Computed values

Formula  Space group  System  Functional  Remark  Result
CsCdVCl6  P312  neutral Xe_i center, 27 atoms per supercell  GGA-PBEsol  -  net spin magnetisation per cell 6 μ_B; max. atomic spin moment m_s 1.752 μ_B
La2Au  Pnma  -  HSE  doubtful: it includes the strain energy of another functional's geometry  formation energy per atom -0.60 eV per atom
Cd2STe  Pmn21  (100) surface, 8.7 Å film  BLYP+D3  -  electron affinity χ 3.62 eV
NiBiTe  P3m1  (11-20) surface, 12.0 Å thin film  GGA-PBEsol  -  D(E) averaged from about 0.2 eV below to about 0.2 eV above E_F 0.462 states/eV per atom